Computed values

Q: What does r2SCANh give for Ca$_{15}$Zn$_4$GeO$_{20}$ in P1?
A: The ΔH$_f$ is -2.73 eV per atom.

Task: estimate the DFT (PBEsol) result for LuCuSeS in P3m1.
Answer: ΔH$_f$ -1.27 eV per atom

Q: What does DFT (r2SCAN) give for Li$_3$Ti$_3$V$_5$Co$_8$Si$_8$ in Pmm2?
A: The ΔH$_f$ is -0.56 eV per atom.

Q: What does optB86b-vdW give for BiSbTe3 in P2/m?
A: The crystallographic density D$_x$ is 7.03 g/cm3 and the E$_{compound}$ − E$_{competing}$ phases is 0 meV atom⁻¹.

Task: estimate the an optimally tuned hybrid (PBE-based) result for chalcopyrite copper aluminum disulfide.
Answer: tuned amount of Fock exchange in the short range 25.9 % and spread of the Wannier function used for tuning 3.10 Å²

Q: What does DFT (r2SCAN) give for magnesium germanium phosphide in P4$_1$2$_1$2?
A: The modulus of rigidity (G) is 24 GPa and the Young's modulus is 64 GPa.

Q: What does DFT (r2SCAN) give for TiTa$_6$V$_{12}$WS$_{38}$ in P3?
A: The average volume per atom is 19.3 A^3/atom.

Q: What does r2SCAN+D4 give for a (11$\bar{1}$) slab of U$_2$GeSe in C2/c?
A: The surface energy per unit area is 1.24 J m⁻².